- gas-phase dissociative electron attachment e⁻ + Ru(CO)(PMe3) → Ru(CO)⁻ + PMe3: ωB97M-V//ωB97X-D3(BJ) (remark: not checked against measurements; a ground state's spin is unsure) reaction threshold energy from thermochemistry at 0 K 0.65 eV
- samarium-doped tetragonal ZrO2 (space group P42/nmc) with Sm on 6.25% of its cation sites and compensating vacancies on 1.56% of its O sites, stress-free, one quasi-random Zr30Sm2O63 cell: DFT (LDA) (remark: the same calculation in r2SCAN+rVV10 missed its lab check) mean static dielectric constant at fixed strain 36.0, minimum principal static dielectric constant (clamped, constant strain) 24.8, intermediate principal clamped static permittivity ε^S 38.4, largest principal low-frequency dielectric constant, clamped (fixed strain) 44.8
- TiN (100), bare, dicarbonyl(cyclopentadienyl)cobalt adsorbed, 1.16 nm² cell, gas at 10 Pa: transition-state theory on r2SCAN+rVV10 (remark: not checked against measurements; the adsorbed molecule has a nearly broken bond) log10 of the equilibrium site occupancy (fraction of sites) by the intact molecule at 250 °C, neglecting reactions 0.0
- transition state of the gas-phase reaction MoO2Br2 + Si(OOH)(OSiH3)3 → MoO(OOSi(OSiH3)3)(OH)Br2, singlet path; second reactant: a molecular model of a hydroperoxide; surface modeled: silica: ωB97X-D3(BJ) (remark: another of the model's groups binds in the highest saddle, which may lie too low) imaginary frequency magnitude 1272 cm-1, additional inter-reactant Mo–O bond distance 2.32 Å, Mayer bond order for the additional inter-reactant Mo-O bond 0.20, Σq_Hirshfeld (atoms of reactant 1) 0.06 e